crystal	case	theory	Wiberg bond order between the central Ti and the leaving O	IAO atomic charge at the Ti centre [e]	leaving O atom charge (IAO) [e]
TS2 for Ti–O cleavage in Ti(OH)$_{3}$-OTi(OH)$_{3}$ (TiO$_{2}$ cluster model) by F⁻ in water	1 further explicit water, etchant at 1 mol/L, a path on which the metal first binds the new group; at this point: Ti-O breaks	ωB97M-V/SMD//B3LYP-D4	0.08	1.54	-0.78
transition state no. 3 for the aqueous cleavage of the Ti-O bond in the Ti(OH)$_{3}$-OTi(OH)$_{3}$ cluster model of TiO$_{2}$ by H$_{2}$O$_{2}$ (O-O bond not cleaved)	3 further explicit waters, etchant at 1 mol/L, a path on which the metal first binds the new group; at this point: H transfer	ωB97M-V/SMD//B3LYP-D4	1.06	1.44	-0.73
second intermediate in the aqueous cleavage of the Ti-O bond of TiF3-OSi(OH)3 (a cluster model of a silicate of Ti) by HF	3 further explicit waters, etchant at 1 mol/L, a path on which the metal first binds the new group; at this point: with the bond whole and a new group other than water on the metal	ωB97M-V/SMD//B3LYP-D4	0.30	1.66	-0.87